1. Al2O3/GaN(0001) with O_N near the interface, 4.1 Å inside GaN from interface 1, Al2O3/GaN on the (0001) Ga face: HISS (remark: one site in one model; shallow levels aren't counted) q (E_VBM ≤ E_F ≤ E_CBM, GaN) 1 e
2. interstitial H in the near-interface region of the Si3N4/GaN(1-100) system, 1.3 Å deep in the amorphous Si3N4 measured from interface #2, number of bonds: 1 to N for charge +1 e, 1 to Si for charge -1 e: TASK (remark: one site in one model; shallow levels aren't counted; its depth differs with its charge) q (E_VBM ≤ E_F ≤ E_CBM, GaN) 1 e